When ordered Ba0.5Sr0.5TiO3 in R3m is calculated with DFT-PBE, the cell volume per atom is 12.9 Å³/atom.

We ran r2SCAN+D3(BJ) on WTe2 in Pmn21 and found that its cell volume per atom is 26.1 Å³/atom.

We ran PET-OMat-S (machine-learned potential) on MoFeSn in P6_3/mmc (-1% biaxial strain in the (0001) plane) and found that its cell volume per atom is 15.6 Å³/atom.

We ran DFT-r2SCAN on SnSSe in Cc and found that its cell volume per atom is 30.7 Å³/atom.